DFT results

a-In–Ga–Zn–O with cation ratio In:Ga:Zn = 2:1:3, Zn atom (with a share of the trapped electrons; neighbours O at 1.96, 2.01 and 2.07 Å; nearest metal In at 2.59 Å; 3.77 Å from the defect) at an O vacancy holding one H (charge -1; as H on metal; the missing O was bonded to 2 In and 2 Zn; nearest metals Zn at 1.9 Å, In at 1.9 Å, Zn at 2.3 Å, In at 2.6 Å and Zn at 3.7 Å) / DFT-r2SCAN (remark: a learned potential made the glass; it may ionize in a larger cell; metals trap two of the electrons, and in HSE06 such forms are almost never as stable as charge +1) / gain of s electrons in the atom's sphere (relative to the same atom without the defect) 0.07
Si, Ru_i, charge 0, spin 1, about Td symmetry, nucleus: Si with 4 Si at 2.33 to 2.39 Å and 1 Ru at 2.44 Å, 2.44 Å from the atom with the most spin, mean of 4 alike / DFT-HSE06 (remark: the isotropic part lacks core polarization) / principal ²⁹Si hyperfine value (smallest in size) -0.01 MHz / principal ²⁹Si hyperfine value (middle in size) -12.2 MHz / principal ²⁹Si hyperfine value (largest in size) -12.2 MHz